Calculated properties

Task: estimate the DFT-r2SCAN result for Au on Si's site near the interface of SiO2 on Si0.75Ge0.25(001) strained to Si (distance from interface 1 into the Si0.75Ge0.25: 3.6 Å) (remark: one site in one model; shallow levels aren't counted).
Answer: equilibrium charge state with E_F = E_VBM of Si0.75Ge0.25 0.00 e and equilibrium charge state with E_F at the conduction band edge of Si0.75Ge0.25 -1 e